DFT results

N on O's site near the interface of amorphous SiO2 on amorphous InGaZnO4 (model 2), 6.4 Å into the amorphous InGaZnO4 from interface 1 / r²SCAN (remark: one site in one model; shallow levels aren't counted; includes a wider rearrangement of the stack; a more oxidized form may be more stable) / stable charge state at the VBM of amorphous InGaZnO<sub>4</sub> 5 e